When a monoclinic Ni3Cu4(001) slab (space group C2/m) (5.2 Å film) is calculated with r²SCAN+rVV10, the net spin moment is 0.3 μB/atom. We ran PBEsol on the point defect Pb_Cl (q = 0) in trigonal RbPbSbCl6 (space group P312) (27-atom cell) and found that its total magnetic moment per cell is 0.999 μB and its largest local magnetic moment (spin contribution) is 0.268 μB.